According to r²SCAN, the (11-22) surface of ZrOs2 (space group P63/mmc) has a work function of 4.39 eV.
According to r2SCAN+rVV10, a La2InGe2(211) slab (space group P4/mbm, tetragonal) has a work function of 3.45 eV.
At the r2SCAN+rVV10 level, the (201) surface of LaCuSb2 (space group P4/nmm) shows a work function of 4.08 eV.
At the r²SCAN level, a Ni2CuGe3(10-10) slab (space group P63/mcm, hexagonal) shows a work function of 4.50 eV.
At the r²SCAN level, the (201) surface of MgBeGa (space group Pnma) shows a work function of 4.03 eV.
At the r²SCAN level, a Zr2Fe3Co(02-21) slab (space group R-3m, rhombohedral) shows a work function of 4.07 eV.
According to r2SCAN+rVV10, the (01-12) surface of Pt2AgCd (space group R-3m) has a work function of 4.66 eV.
According to r²SCAN, a Mn6Fe2NbN9(101) slab (space group C2/m, monoclinic) has a work function of 3.87 eV.
According to r²SCAN, a W2P(011) slab (space group P21/m, monoclinic) has a work function of 4.25 eV.
According to r²SCAN, a Sc2Os(011) slab (space group Pnma, orthorhombic) has a work function of 3.06 eV.
According to r²SCAN, the (210) surface of MnP-type PtGe (space group Pnma) has a work function of 5.00 eV.
At the r²SCAN level, a RhIrP(111) slab (space group P42/mmc, tetragonal) shows a work function of 4.81 eV.
At the r²SCAN level, an Ir3CuAl4(211) slab (space group Im-3m, cubic) shows a work function of 4.83 eV.
At the r²SCAN level, a Ta2NbW5Os(60-1) slab (space group C2/m, monoclinic) shows a work function of 4.52 eV.
According to r²SCAN, a L12 NbRh3(111) slab has a work function of 4.95 eV.
At the GGA-PBEsol level, the (10-17) surface of Zr3Pd2N2 (space group R-3m) shows a work function of 3.35 eV.